## Ge$_{3}$Si$_{2}$C (space group #156), +1.5% strain applied along the [0001] axis
GFN1-xTB (tight binding) results
calculated band gap: 0.00 eV

## CaNiN (space group #123)
GGA-PBEsol results
elastic Debye temperature: 505.5 K

## AgHg$_{2}$InS$_{4}$ (space group #31)
GGA-PBEsol results
lowest optical phonon at the zone centre (negative if imaginary): 23.30 cm⁻¹

## Na$_{2}$CdBr$_{4}$ (space group #65), -0.75% strain applied along the [001] axis
HSE06+BSE results
binding energy of the lowest direct exciton: 0.804 eV
reflectance at 589 nm: 10.91 %
refractive index at 589 nm: 1.986

## Pb$_{3}$HgTe$_{4}$ (space group #123)
vdW-DF3-opt2 results
density of states within about 0.2 eV of the Fermi level: 0.440 states/eV per atom

## ZrNb$_{2}$Ti$_{3}$Ge$_{2}$Si (space group #38), biaxially strained by +2.4% in the (010) plane
SCAN results
density of states within about 0.2 eV of the Fermi level: 0.331 states/eV per atom

## AgSc$_{4}$AlSe$_{8}$ (space group #111)
GGA-PBEsol results
calculated smallest direct gap: 1.630 eV

## AlBN$_{2}$ (space group #187)
HSE06 hybrid DFT results
calculated band gap: 3.70 eV

## ZnGaF$_{5}$ (space group #71), -1.5% strain applied along the [100] axis
GGA-PBEsol results
remark: doubtful: two programs disagree under PBEsol
energy relative to the unstrained cell: 2.514 meV/atom

## YSc$_{4}$GaN$_{6}$ (space group #10)
SevenNet-l3i5 (machine-learned potential) results
shear modulus (Hill average): 113.6 GPa
Young's modulus (Hill average): 283.9 GPa
Poisson's ratio (Hill average): 0.249
longitudinal speed of sound in a polycrystal: 8.300 km/s
transverse speed of sound in a polycrystal: 4.797 km/s
elastic Debye temperature: 695.6 K

## Be$_{8}$ZrTa$_{3}$ (space group #69)
GGA-PBEsol results
energy of formation: -0.17 eV/atom

## ordered TaW$_{0.8}$Mo$_{0.2}$ (space group #123)
PET-MAD-S 1.6 (machine-learned potential) results
elastic constant C44: 64.28 GPa
Poisson's ratio (Hill average): 0.352
longitudinal speed of sound in a polycrystal: 3.943 km/s
transverse speed of sound in a polycrystal: 1.886 km/s
elastic Debye temperature: 246.3 K

## Ta9Ir (space group C2/m), +1% uniaxial strain along [010]
r2SCAN meta-GGA results
lattice constant a: 13.83 Å
lattice constant b: 4.697 Å
lattice constant c: 5.640 Å
density: 17.16 g/cm³
mean distance to the nearest neighbour: 2.797 Å
shortest distance from Ta to its first shell of neighbours: 2.786 Å

## C$_{4}$H$_{6}$N$_{6}$O$_{3}$ (space group #15)
HSE06+D3(BJ) results
calculated band gap: 3.43 eV

## C$_{8}$H$_{5}$ClP$_{4}$ (space group #2)
PET-OMat-S+D3(BJ) (machine-learned potential) results
shear modulus (Hill average): 12.79 GPa
Young's modulus (Hill average): 29.56 GPa
Poisson's ratio (Hill average): 0.156

## ScO$_{2}$ (space group #141)
MACE-MPA-0 (machine-learned potential) results
volume: 14.4 Å³/atom